Simulation summary

We ran DFT-PBEsol on Pb2HfNbO6 (P4/mmm) and found that its mass density is 9.554 g/cm^3, its average nearest-neighbor distance is 2.196 Å, its lattice constant a is 4.078 Å, its cell parameter along the c axis is 8.169 Å and its average Pb-site bond length (12 nearest neighbors) is 2.886 Å.

When MgAl₃ (Cmmm, #65) (+3% biaxial strain in the (001) plane) is calculated with PBE+D4, the mean atomic volume is 17.8 Å³/atom.

When PbZnS₂ (P3m1, #156) is calculated with DFT (LDA), the mean atomic volume is 20.1 Å³/atom.

When Si₂GeSn (Cm, #8) (+1% biaxial strain in the (001) plane, other dimensions held) is calculated with GFN1-xTB (tight binding), the ΔE vs. the undeformed cell is 2.521 meV/atom and the mean in-plane normal stress in the tension-positive convention is 1.657 GPa.